DFT results

Q: What does PBEsol give for Al2STe2 (Imm2)?
A: The Voigt–Reuss–Hill shear modulus is 16.81 GPa, the isotropic Young's modulus in the Voigt–Reuss–Hill (VRH) scheme is 41.14 GPa, the Hill-averaged Poisson ratio is 0.224, the polycrystalline longitudinal sound velocity is 3.444 km/s and the polycrystalline shear wave velocity is 2.054 km/s.

Task: estimate the SCAN result for ZrRuCoGa (F-43m, #216).
Answer: DOS within ~0.2 eV of EF 0.089 states/eV per atom

Task: estimate the r2SCAN result for CdMg4Se3Te2 (Cm, #8).
Answer: directionally averaged hole effective mass (harmonic mean) 0.599 m_e, Voigt–Reuss–Hill shear modulus 15.73 GPa, isotropic Young's modulus in the Voigt–Reuss–Hill (VRH) scheme 42.21 GPa, Hill-averaged Poisson ratio 0.342 and polycrystalline longitudinal sound velocity 4.063 km/s

Task: estimate the AM05 result for Au3Ge (P6_3/mmc, #194).
Answer: computed VBM–CBM gap 0.0 eV